DFT results

r2SCAN+U predicts that Co3CuO5 [#156] has a largest atomic moment of 2.06 μB and a size of the spin polarisation at Fermi level of 8 %.
HSE06+D3 predicts that Cd3Se2S [#9] has a calculated band gap of 1.75 eV.
spin-polarised G₀W₀@HSE06 (with r2SCAN+U's spin-orbit coupling added) gives Fe2Rb2O3 [#8] (start: HSE06) a band gap by G0W0 from HSE06 with spin-orbit coupling of 3.45 eV, a splitting of the conduction edge between the spins by G0W0 from HSE06 with spin-orbit coupling of 0.00 eV and a margin from the conduction edge up to the lowest empty d level by G0W0 from HSE06 with spin-orbit coupling of 1.14 eV.
r2SCAN gives Mn6Co5LiSi12N24 [#1] a calculated band gap of 0.00 eV.
r2SCAN predicts that the (010) surface of K3LiGe4 [Pnma] has an ionization energy of 2.64 eV.
r2SCAN predicts that the Zn2PtSc3 (11-20) surface [#164] has a work function of 3.85 eV.
derived from diffusion Monte Carlo on cohesion (with LDA's fixed nodes) and from the RPA on formation and cohesion (on r2SCAN's orbitals) gives CaC2 [#139] a shortfall of the RPA's cohesive energy of 0.39 eV per atom.
r2SCAN+U predicts that TiNiSiO5 [#14] has a calculated band gap of 3.35 eV.
r2SCAN predicts that Mn4Li3N4 [#121] has a calculated band gap of 0.00 eV.
r2SCAN gives RuMnMg2N4 [#1] an energy of formation of -0.57 eV/atom.
r2SCAN gives KAlBi [C2/c] an energy of formation of -0.24 eV/atom.
r2SCAN gives Pt2IrFe2 [#139] a bulk modulus of 237 GPa.
r2SCAN+U gives V3Al5Be4O16 [#31] a density of 3.97 g/cm³ and an energy above competing phases of 2 meV/atom.
r2SCAN+U predicts that V4O8PF [#85] has a density of 3.73 g/cm³ and an energy above competing phases of 78 meV/atom.
r2SCAN+D4 predicts that TeS2 [#164] has a density of 4.29 g/cm³ and an energy above competing phases of 95 meV/atom.
r2SCAN predicts that HfN [#194] has a density of 13.76 g/cm³, an energy above competing phases of 34 meV/atom, a cohesive energy of 7.46 eV/atom and a states at Fermi level of 0.23 per eV per atom. As measured, HfN (NaCl type, Fm-3m) has a cohesive energy of 7.99 eV per atom. As measured, HfN (cubic, Fm-3m) has a density of 13.8 g/cm³ (298 K).